First-principles data

At the DFT (LDA) level, monoclinic TiPtS4 in #12 (P = 3 GPa) shows a density of electronic states g(E) within roughly 0.4 eV on either side of the Fermi level of 0.443 states/eV per atom.

According to DFT-PBEsol, LaPrZn6Si4 in P6/mmm (remark: doubtful) has a density of electronic states g(E) within roughly 0.4 eV on either side of the Fermi level of 0.909 states/eV per atom.

At the DFT-PBE level, rhombohedral Cu2Sc3GaO8 in #166 (-1.5% isotropic strain within the (11-20) plane) (remark: doubtful) shows a density of electronic states g(E) within roughly 0.4 eV on either side of the Fermi level of 0.487 states/eV per atom and a spin polarisation near the Fermi level of -78.34 %.

According to r2SCAN+rVV10, trigonal HfVS4 in #164 (+2% isotropic strain within the (0001) plane) has a density of electronic states g(E) within roughly 0.4 eV on either side of the Fermi level of 0.394 states/eV per atom, a spin polarisation near the Fermi level of 85.91 % and a maximum spin magnetic moment on a single atom of 1.340 μB.

At the WC level, orthorhombic Pb3HfNb2O9 in #65 (-0.5% isotropic strain within the (001) plane) shows a density of electronic states g(E) within roughly 0.4 eV on either side of the Fermi level of 0.309 states/eV per atom, an E_strained − E_unstrained of 0.784 meV atom⁻¹ and an avg. in-plane stress (+ = tension) of -1.987 GPa.

According to LAK, tetragonal Ba3Zr2Te7 in #139 has a density of electronic states g(E) within roughly 0.4 eV on either side of the Fermi level of 0.138 states/eV per atom.

At the rSCAN level, cubic Ag3AsO4 in #218 (using the Ag3PO4 cell parameters) (remark: doubtful) shows a density of electronic states g(E) within roughly 0.4 eV on either side of the Fermi level of 0.052 states/eV per atom.

At the r2SCAN+D3(BJ) level, NbMo3S8 in Imm2 (+1.6% biaxial strain in the (010) plane) (remark: doubtful) shows a density of electronic states g(E) within roughly 0.4 eV on either side of the Fermi level of 0.222 states/eV per atom.

At the r2SCAN+rVV10 level, C14 HfAl2 shows a density of electronic states g(E) within roughly 0.4 eV on either side of the Fermi level of 0.312 states/eV per atom.

According to DFT-PBE, Ni4GeSi3 in Cmc21 (on the lattice of Pt4GeSi3) has a density of electronic states g(E) within roughly 0.4 eV on either side of the Fermi level of 0.439 states/eV per atom.

At the PW91 level, cubic ZrSi in #221 shows a density of electronic states g(E) within roughly 0.4 eV on either side of the Fermi level of 1.267 states/eV per atom and an energy difference ΔE with respect to the Cmmm phase of 215.7 meV atom⁻¹.

At the DFT (LDA) level, trigonal NbWMo2S8 in #156 (+1.5% isotropic strain within the (0001) plane) (remark: doubtful: the average over energy may be far from the value at the Fermi level itself, and can even change the other way) shows a density of electronic states g(E) within roughly 0.4 eV on either side of the Fermi level of 0.191 states/eV per atom.